HSE run on CsCl-type RhIn in Pm-3m, cubic, +1% isotropic strain within the (110) plane finished: theoretical energy gap = 0.00 eV
HSE run on Cd3Y4Fe2 in P2/m, monoclinic, FM state finished: theoretical energy gap = 0.00 eV
GGA-PBEsol run on monoclinic gallium sesquisulfide in Cc, monoclinic, +3.6% isotropic strain within the (001) plane finished: theoretical energy gap = 1.64 eV; vs experiment: unstrained Ga2S3 (Cc): band gap = 2.8 eV
HSE run on ZnY2Cu2 in P4/mbm finished: theoretical energy gap = 0.00 eV
HSE12 run on SbOBr (antimony oxybromide) in P4/nmm, tetragonal, +1.5% isotropic strain within the (001) plane finished: theoretical energy gap = 2.52 eV
HSE06@PBE run on Mg4SSe2Te in Pmm2, at 2 GPa finished: theoretical energy gap = 2.82 eV
r²SCAN run on pyrochlore Lu2V2O7 in Fd-3m, cubic, spin-restricted finished: theoretical energy gap = 0.00 eV
r2SCAN0 run on LiCrS2 in P-3m1, trigonal, with the lattice vectors of LiCrSe2 finished: theoretical energy gap = 3.18 eV
optB88-vdW run on C3H5I5NNb in Pna2_1, orthorhombic finished: theoretical energy gap = 0.91 eV
DFT-LDA run on SnGeO4 in Cmmm, orthorhombic, +1.2% isotropic strain within the (100) plane finished: theoretical energy gap = 0.76 eV
MGGAC run on TiRu6Al in Pmm2, orthorhombic finished: theoretical energy gap = 0.00 eV
HSE06+D3(BJ) run on BiAt3 in R-3, rhombohedral finished: theoretical energy gap = 2.34 eV
mBJ run on NaLa2TlSe4 in P2/m, monoclinic finished: theoretical energy gap = 1.87 eV
r²SCAN run on ScBN2 in P3m1, trigonal finished: theoretical energy gap = 2.55 eV
r²SCAN run on Fe6In2SnSb in P-6m2, hexagonal, spin-restricted finished: theoretical energy gap = 0.00 eV
r²SCAN run on Zr8MnNi in C2/m, monoclinic, -0.75% uniaxial strain parallel to [010] finished: theoretical energy gap = 0.00 eV
r2SCAN+rVV10 run on Pb4Sn3Se2Te5 in R3m, rhombohedral (remark: doubtful: the cell may not be fully relaxed) finished: theoretical energy gap = 0.45 eV
WC run on LuNbS4 in C2/c, monoclinic (remark: doubtful: the gap is so narrow that the bands may be crossed or inverted) finished: theoretical energy gap = 0.14 eV
r2SCAN-L run on MgZrPd2 in Cmmm, orthorhombic finished: theoretical energy gap = 0.00 eV
MS-PBEl run on Ba3Cr2O8 (barium chromate(V)) in R-3m, rhombohedral, +2.25% equibiaxial strain in (10-10), other strain components zero (remark: doubtful: the gap is so narrow that the bands may be crossed or inverted) finished: theoretical energy gap = 0.14 eV
HSE run on TaV7 in I4/mmm, tetragonal, under 8 GPa finished: theoretical energy gap = 0.00 eV
r²SCAN run on Nb3WCo2Ge3 in Amm2, orthorhombic finished: theoretical energy gap = 0.00 eV
HSE06+D3(BJ) run on TaW3Se8 in P-6m2, hexagonal, -1% uniaxial strain parallel to [11-20] finished: theoretical energy gap = 0.00 eV
HSE run on NbMo3Co3 in P-6m2, hexagonal, -1.5% uniaxial strain parallel to [11-20] finished: theoretical energy gap = 0.00 eV